Task: estimate the HISS result for V_O near the Al2O3/InAs(001) interface (In-terminated InAs) (0.4 Å into the amorphous Al2O3 from interface 1, the upper cation-terminated (001) face of InAs against Al2O3) (remark: one site in one model; shallow levels aren't counted; includes a wider rearrangement of the stack; a lower structure may be missing).
Answer: stable charge from the valence band maximum to the conduction band minimum of InAs 2 e